DFT results

Compound & System & Method & Remark & Energy of the initial state relative to the neutral dangling bond alone and H2 in the gas [eV] & Reaction energy from separated reactants to separated products [eV] \\
\hline
Si3≡Si• dangling bond near the HfSiO4/Si(001) interface & 0.5 Å into the Si from interface 2, the lower (001) face of Si against HfSiO4, total charge 0, reaction: Si• + H2 → Si-H + H & HSE06 hybrid DFT & one path at one site in one model; the released atom ends up bonded, not free; an end point may not be fully relaxed; this method missed its lab check & 0.12 & 1.08 \\